Computed values

We ran DFT-r2SCAN on Ba2MgO2Cl2 in I4/mmm and found that its net magnetic moment μ is 0.00 μB per atom.

When orthorhombic GaAlAs2 in Pca21 is calculated with r2SCAN+rVV10, the modulus of rigidity (G) is 46 GPa and the E is 114 GPa.

When a hydrogen interstitial (H_i) in monoclinic GaSi3Sb in Cc is calculated with the study of a defect (r2SCAN+rVV10, against HSE06's band edges), the ΔHf of the defect at EF = E_VBM + Eg/2 in its most favorable growth limit is 1.61 eV.

We ran PET-MAD, by classical dynamics on monoclinic ZrO2 (temperature: 1000) and found that its average coefficient of linear thermal expansion between 300 K and 1000 K from MD simulations using a universal machine-learning potential is 8.6 ×10⁻⁶ K⁻¹.

When Cs16Ag7In8GaCl48 in Fm-3m is calculated with HSEsol, the E_form is -1.56 eV atom⁻¹.

We ran DFT-r2SCAN on orthorhombic ZnSiAs2 in Pmc21 and found that its crystal density is 4.70 g/cm^3 and its cohesive energy is 3.21 eV atom⁻¹. In the lab, ZnSiAs2 (chalcopyrite, I-42d) shows a density of 4.7 g/cm³.

We ran r2SCAN+rVV10 on cubic TlSbO3 in Fd-3m and found that its E_form is -1.38 eV atom⁻¹.

We ran DFT-r2SCAN on RbCa2La2BiFe2TiO12 in P-1 (remark: the magnetic order is undecided) and found that its net magnetic moment μ is 0.24 μB per atom.

When HfZrO4 in P-1 is calculated with DFT-r2SCAN, the V/N is 12.4 Å³ per atom.

We ran DFT-r2SCAN on double perovskite Ba2MgWO6 and found that its high-frequency dielectric constant is 4.23, its frequency of the lowest-lying optic mode at the zone centre is 123 1/cm and its ω_max(Γ) with LO–TO splitting is 810 1/cm.

When a (3-1-21) slab of rhombohedral Be2TiO4 in R-3 is calculated with DFT-r2SCAN, the E_surf is 1.22 J/m².

We ran DFT-r2SCAN on Ba16Pt8O23Se in Amm2 and found that its V/N is 18.3 Å³ per atom.

When a (211) slab of orthorhombic Ba2PdH4 in Pnma is calculated with r2SCAN+rVV10, the E_surf is 0.65 J/m².

When monoclinic SrPbV2O8 in C2/c is calculated with r2SCAN+U, the crystal density is 4.52 g/cm^3.

We ran r2SCAN+rVV10 on rhombohedral BaLu2Te4 in R-3m and found that its modulus of rigidity (G) is 16 GPa and its E is 40 GPa.

We ran r2SCAN+rVV10 on monoclinic Cu2ZnGeTeS3 in Cm and found that its E_form is -0.44 eV atom⁻¹.